First-principles data

- vacant O site with 2 hydrogen atoms introduced, located close to where amorphous Al<sub>2</sub>O<sub>3</sub> meets the (001) face of bixbyite In<sub>2</sub>O<sub>3</sub>, 0.1 angstroms inside the Al<sub>2</sub>O<sub>3</sub> (amorphous) from interface 1: HSE06 (remark: one site in one model; one charge is only metastable; the passivant doesn't stay bonded at the defect; its depth differs with its charge; this method missed its lab check) (+2/+1) charge-transition level measured from the valence-band top of bixbyite In<sub>2</sub>O<sub>3</sub> 6.32 eV, (+2/0) charge-transition level measured from the valence-band top of bixbyite In<sub>2</sub>O<sub>3</sub> 3.73 eV